Computed values

DFT-PBEsol predicts that Ta3Cr2MoCo3Pt3 [#2] has a mean bond length at the Cr site for 12-fold coordination of 2.677 Å.